W3NbGeSi7 [Imm2] / PBEsol / E_form: -0.4 eV/atom
β-tridymite silicon(IV) oxide / PBE / E_form: -2.8 eV/atom; vs experiment: SiO2 (c II, P3121): formation enthalpy = -910.7 kJ/mol (298.15 K, crystalline form stable below 848 K)
SnSiO4 [Pmmm] / MACE-MPA-0 (machine-learned potential) / E_form: -2.1 eV/atom
KLaBiTaO6 [P4mm] / PBEsol / E_form: -2.5 eV/atom